With DFT (r2SCAN), we obtain for monoclinic Cu₂GeO₄ (space group C2/c) (+2.4% uniaxial strain along [100], other dimensions held) a min. optical phonon freq. at Γ (imag. as negative) of 111.5 cm-1.
With DFT (r2SCAN), we obtain for monoclinic H₄La₄S₂SeTe (space group C2/m) a min. optical phonon freq. at Γ (imag. as negative) of 81.99 cm-1, an average high-frequency dielectric constant of 7.321 and a zero-frequency electronic refractive index (directional average) of 2.706.